Simulation summary

Ga4NPAs2 (space group Pmm2), oxygen substitutional on nitrogen (O_{N}), 1-in-4 replacement by r²SCAN => density of states N(E) averaged over approximately EF ± 0.4 eV 0.086 states/eV per atom